Simulation summary

## ordered Ga₀.₂₅Al₀.₇₅Sb (P3m1, trigonal), neutral aluminum-on-antimony antisite defect (site 4 of 4), calculated in a cell of 32 atoms
DFT-r2SCAN results
mean outward shift of the defect site's first shell of neighbours: -0.057 Å
largest shift of a host atom: 0.075 Å

## ordered W₀.₀₆₂₅Mo₀.₉₃₇₅ (Cmmm, orthorhombic), neutral molybdenum monovacancy (site 1 of 7), calculated in a cell of 32 atoms
DFT-r2SCAN results
mean outward shift of the defect site's first shell of neighbours: -0.017 Å
largest shift of a host atom: 0.029 Å

## CsRb4F5 (C2/m), neutral Cs-on-Rb antisite (site 2 of 2), 30-atom cell
DFT-HSE06 results
mean outward shift of the defect site's first shell of neighbours: 0.088 Å
largest shift of a host atom: 0.115 Å

## SnZnKCs (Ama2, orthorhombic), neutral zinc monovacancy, calculated in a cell of 32 atoms
DFT-r2SCAN results
mean outward shift of the defect site's first shell of neighbours: -0.978 Å
largest shift of a host atom: 1.028 Å

## Ag₃TeS₃ (P2₁/m, monoclinic), neutral tellurium-on-silver antisite defect (5-fold site), calculated in a cell of 28 atoms
DFT-PBEsol results
mean outward shift of the defect site's first shell of neighbours: 0.035 Å
largest shift of a host atom: 0.816 Å

## Mn3Co4Ni5 (Amm2), neutral Mn vacancy (next to 6 Co and 6 Ni), 24-atom cell
DFT-PBEsol results
mean outward shift of the defect site's first shell of neighbours: -0.038 Å
largest shift of a host atom: 0.076 Å

## Lu₂Te₃ (lutetium sesquitelluride) (Fddd, orthorhombic), neutral lutetium monovacancy (site 2 of 2), calculated in a cell of 40 atoms
DFT-r2SCAN results
mean outward shift of the defect site's first shell of neighbours: 0.006 Å
largest shift of a host atom: 0.107 Å

## Pt₉Hf₂Sc (P4/mmm, tetragonal), neutral hafnium monovacancy, calculated in a cell of 24 atoms
DFT-r2SCAN results
mean outward shift of the defect site's first shell of neighbours: -0.034 Å
largest shift of a host atom: 0.132 Å

## ZnHg₂Mg₃Te₆ (P3m1, trigonal), neutral magnesium monovacancy (site 3 of 3), calculated in a cell of 36 atoms
DFT-r2SCAN results
mean outward shift of the defect site's first shell of neighbours: -0.129 Å
largest shift of a host atom: 0.148 Å

## Al₄Ga₃Ba (P4/mmm, tetragonal), neutral gallium monovacancy (5-fold site), calculated in a cell of 32 atoms
DFT-r2SCAN results
mean outward shift of the defect site's first shell of neighbours: -0.185 Å
largest shift of a host atom: 0.217 Å

## AlPtMg (Pnma, orthorhombic), neutral platinum monovacancy, calculated in a cell of 24 atoms
DFT-r2SCAN results
mean outward shift of the defect site's first shell of neighbours: 0.049 Å
largest shift of a host atom: 0.127 Å

## K2NaInSb2 (Cmce), neutral In vacancy, 24-atom cell
DFT-r2SCAN results
mean outward shift of the defect site's first shell of neighbours: 0.104 Å
largest shift of a host atom: 0.242 Å

## PdRhY₂ (P4/mmm, tetragonal), neutral palladium monovacancy, calculated in a cell of 32 atoms
DFT-r2SCAN results
mean outward shift of the defect site's first shell of neighbours: -0.007 Å
largest shift of a host atom: 0.015 Å

## W3Mo (P4/mmm), neutral W vacancy (next to 4 Mo and 4 W), 32-atom cell
DFT-r2SCAN results
mean outward shift of the defect site's first shell of neighbours: -0.019 Å
largest shift of a host atom: 0.028 Å

## AlCuF₆ (R3̄, rhombohedral), neutral copper monovacancy, calculated in a cell of 32 atoms
DFT-r2SCAN results
mean outward shift of the defect site's first shell of neighbours: 0.116 Å
largest shift of a host atom: 0.146 Å

## ordered In₀.₅Ga₀.₅S₀.₅Te₀.₅ (P6̄m2, hexagonal), neutral tellurium-on-sulfur antisite defect, calculated in a cell of 32 atoms
r²SCAN+D3(BJ) results
mean outward shift of the defect site's first shell of neighbours: 0.121 Å
largest shift of a host atom: 0.123 Å

## Ga₄BAs₄Sb (R3m, rhombohedral), neutral antimony-on-arsenic antisite defect (site 3 of 4), calculated in a cell of 40 atoms
DFT-r2SCAN results
mean outward shift of the defect site's first shell of neighbours: 0.116 Å
largest shift of a host atom: 0.133 Å

## ordered Sn₀.₆Ge₀.₁Si₀.₃ (P1, triclinic), neutral silicon-on-tin antisite defect (site 4 of 6), calculated in a cell of 30 atoms
DFT-PBEsol results
mean outward shift of the defect site's first shell of neighbours: -0.174 Å
largest shift of a host atom: 0.208 Å

## MgTiO3 (P-1), neutral Ti vacancy, 30-atom cell
DFT-PBEsol results
mean outward shift of the defect site's first shell of neighbours: 0.207 Å
largest shift of a host atom: 0.393 Å

## Sn₃GaPt₂Ca₂ (Cm, monoclinic), neutral calcium-on-platinum antisite defect (next to 3 Ca, 2 Ga and 4 Sn), calculated in a cell of 32 atoms
DFT-r2SCAN results
mean outward shift of the defect site's first shell of neighbours: 0.190 Å
largest shift of a host atom: 0.461 Å

## Ce5Fe2B6 (R-3m), neutral Ce vacancy (17-fold site), 52-atom cell
DFT-r2SCAN results
remark: doubtful: this method may have relaxed the cell to another structure than the given one
mean outward shift of the defect site's first shell of neighbours: -0.043 Å
largest shift of a host atom: 0.167 Å

## AgPd₂Zr (P4/mmm, tetragonal), neutral silver monovacancy, calculated in a cell of 32 atoms
DFT-r2SCAN results
mean outward shift of the defect site's first shell of neighbours: -0.042 Å
largest shift of a host atom: 0.108 Å

## ZnBeSeTe (Pmm2, orthorhombic), neutral tellurium monovacancy, calculated in a cell of 32 atoms
DFT-HSE06 results
mean outward shift of the defect site's first shell of neighbours: -0.110 Å
largest shift of a host atom: 0.751 Å

## Ba3Zn4Ga2 (C2/m), neutral Zn vacancy (next to 2 Ga and 1 Zn), 27-atom cell
DFT-r2SCAN results
mean outward shift of the defect site's first shell of neighbours: 0.326 Å
largest shift of a host atom: 0.437 Å

## Co₆Sc₂B (Fm3̄m, cubic), neutral scandium monovacancy, calculated in a cell of 36 atoms
DFT-r2SCAN results
mean outward shift of the defect site's first shell of neighbours: -0.150 Å
largest shift of a host atom: 0.150 Å

## La2VIr4Si3 (P-4m2), neutral Ir vacancy (site 2 of 3), 30-atom cell
DFT-r2SCAN results
mean outward shift of the defect site's first shell of neighbours: -0.024 Å
largest shift of a host atom: 0.073 Å

## GaGe₂Sb (I4̄2d, tetragonal), neutral gallium-on-antimony antisite defect, calculated in a cell of 32 atoms
DFT-r2SCAN results
mean outward shift of the defect site's first shell of neighbours: -0.176 Å
largest shift of a host atom: 0.176 Å

## GaTiSr₂O₆ (Fm3̄m, cubic), neutral oxygen monovacancy, calculated in a cell of 30 atoms
DFT-r2SCAN results
mean outward shift of the defect site's first shell of neighbours: 0.201 Å
largest shift of a host atom: 0.211 Å

## Zn₄Cu₂AuNi (R3̄m, rhombohedral), neutral gold monovacancy, calculated in a cell of 32 atoms
DFT-r2SCAN results
remark: doubtful: a label or description may not fit the structure that was computed
mean outward shift of the defect site's first shell of neighbours: -0.084 Å

## Ti3WGeSi7 (P2), neutral Ge-on-Si antisite (site 7 of 7), 36-atom cell
DFT-r2SCAN results
mean outward shift of the defect site's first shell of neighbours: 0.025 Å
largest shift of a host atom: 0.043 Å

## GaPt₇Ca₂Si₃ (I4̄m2, tetragonal), neutral silicon monovacancy (5-fold site), calculated in a cell of 26 atoms
DFT-r2SCAN results
mean outward shift of the defect site's first shell of neighbours: -0.018 Å
largest shift of a host atom: 0.137 Å

## Zr₂Hf₃C₄N (R3̄m, rhombohedral), neutral carbon monovacancy (next to 6 Hf), calculated in a cell of 30 atoms
DFT-r2SCAN results
mean outward shift of the defect site's first shell of neighbours: 0.103 Å
largest shift of a host atom: 0.108 Å